Simulation summary

We ran PBEsol on a (311) film of IrSn2 (about 8 Å thick, with Ga for the outermost Sn) and found that its electron work function is 4.58 eV.
We ran r2SCAN on a (110) film of Au4Si (about 8 Å thick) and found that its electron work function is 4.45 eV.
When the (110) orthorhombic MgScZr2 surface [Pmm2, #25] (slab thickness = 10.3 Å) is calculated with HISS, the electron work function is 3.94 eV.
When the (100) tetragonal ZrPt7Ge2 surface [I4/mmm, #139] (slab thickness = 6.0 Å) is calculated with r2SCAN, the electron work function is 4.95 eV.
When the (110) surface of Mn2FePtNi2 [P4mm] (5.8 Å film) is calculated with r2SCAN, the electron work function is 4.62 eV.
When the (101) tetragonal Y3RuAu2 surface [P4/mmm, #123] (slab thickness = 9.9 Å) is calculated with vdW-DF2, the electron work function is 3.68 eV.
We ran HSE06 on the (10-10) surface of Zr3O [R-3c] (6.5 Å film) and found that its electron work function is 2.99 eV.
When the (001) surface of Al4Si [I4/m] (14.1 Å film) is calculated with HSE06, the electron work function is 4.24 eV.